YMnS3 [Pnma] | r²SCAN | mean phonon frequency: 200 cm-1 | ΘD from the first moment of the phonon DOS: 384 K | widest phononic band gap: 0 cm-1 | vibrational zero-point energy: 37.3 meV/atom | heat capacity per unit mass at constant volume and 298 K: 0.476 J/(g K)
SrSnOSe [Pnma] | r2SCAN+rVV10 and r2SCAN | electron Fröhlich parameter αe: 1.34 | electron polaron binding energy: 34 meV | electron polaron mass: 0.38 m₀ | valence-band Fröhlich constant: 2.01 | polaronic binding energy of a hole: 53 meV | polaron-renormalized hole effective mass: 1.2 m₀